crystal & symmetry & case & functional & remark & result \\
\hline
Y$_{2}$Pt$_{3}$CuGa$_{4}$ & P$\bar{4}$m2, No. 115 & neutral Cu on the Pt site ($\mathrm{Cu_{Pt}}$) (5-fold site), 30-atom host supercell, chemical potentials taken from the elemental phases & MACE-MPA-0 (machine-learned potential) & - & defect formation energy 1.40 eV \\
ZrTiAg & - & (101) film, about 10 Å thick, with Li for the outermost Ag & BEEF-vdW & - & density of states within about 0.2 eV of the Fermi level 1.151 states/eV per atom; spin polarisation near the Fermi level 2.04 %; largest spin moment on one atom 0.549 μB \\
TiV$_{3}$C$_{2}$P$_{2}$ & P3m1, No. 156 & P-site As ($\mathrm{As_{P}}$) (next to 3 Ti and 3 V), substituted fraction x = 1/8 & TM & doubtful: it includes the strain energy of another functional's geometry & substitution energy 0.56 eV \\
ordered Hf$_{2.5}$Zr$_{0.5}$N$_{2}$O$_{3}$ & Cm, No. 8 & neutral Hf-site vacancy ($\mathrm{V_{Hf}}$) (site 3 of 5), supercell of 32 atoms & AM05 & - & net spin moment of the cell 4 μB; largest spin moment on one atom 1.014 μB \\
BaMnIrAs2 & I-4m2 & (100) surface, 5.9 Å film & PBEsol+DMFT & not the ground state & largest lasting moment of a d shell in the paramagnet 3.695 μB; largest instantaneous moment of a d shell 3.811 μB \\
Ca2Zn3Ga4Al & P-4m2 & neutral Zn interstitial, 30-atom cell & r2SCAN+SOC & - & density of states within about 0.4 eV of the Fermi level 0.225 states/eV per atom \\
Mg$_{6}$InBi$_{5}$ & P$\bar{1}$, No. 2 & - & DFT (PBEsol) & - & lowest optical phonon at the zone centre (negative if imaginary) 18.77 cm⁻¹ \\
La$_{3}$SO$_{3}$ & R$\bar{3}$, No. 148 & - & B3LYP & - & theoretical band gap 1.33 eV \\